Computed values

According to PET-OMat-S (machine-learned potential), BeCN$_2$ (#122) has a G$_H$ of 51.87 GPa, an isotropic Young's modulus in the Voigt–Reuss–Hill (VRH) scheme of 134.2 GPa, a single-crystal elastic constant C11 of 129.7 GPa, a single-crystal elastic constant C12 of 46.39 GPa, a single-crystal elastic constant C13 of 102.1 GPa and a single-crystal elastic constant C33 of 408.6 GPa.
According to SevenNet-0 (machine-learned potential), Ir$_3$Pt$_4$ intermetallic (#44) has a G$_H$ of 54.06 GPa, an isotropic Young's modulus in the Voigt–Reuss–Hill (VRH) scheme of 151.9 GPa, a Hill-averaged Poisson ratio of 0.405, a longitudinal sound speed in the polycrystalline material of 4.009 km/s, an aggregate shear-wave velocity V$_S$ of 1.601 km/s and a θ$_D$ from elastic constants of 217.7 K.